Simulation summary

| crystal | symmetry | case | functional | remark | surface formation energy [J m-2] |
|---|---|---|---|---|---|
| scheelite YLiF₄ | - | (101) face, thickness t = 9.3 Å | optB88-vdW | doubtful: it includes the strain energy of another functional's geometry | 1.22 |
| tetragonal NiPd₅ | P4/mmm, tetragonal | (101) face, thickness t = 5.3 Å | MACE-MPA-0 (machine-learned potential) | - | 1.65 |
| monoclinic LaAcS₄ | Cm, monoclinic | (010) face, thickness t = 12.9 Å | PBEsol | - | 0.62 |
| tetragonal AuNiTaTi | P4mm, tetragonal | (110) face, thickness t = 4.5 Å | HISS | doubtful: it includes the strain energy of another functional's geometry | 2.23 |